Formula  Symmetry  System  Theory  Result
AgScSe2  P-3m1, no. 164  Ni substitutional on Sc  r2SCAN with HSE06 band edges  unpaired electrons (charge -1) 2; unpaired electrons (charge -3) 0.00
Fr3Lu(PO4)2  P-3m1, no. 164  H in an interstitial position  DD-RSH-CAM  transition level above valence band (+1/-1) 5.93 eV; transition level below conduction band (+1/-1) 2.30 eV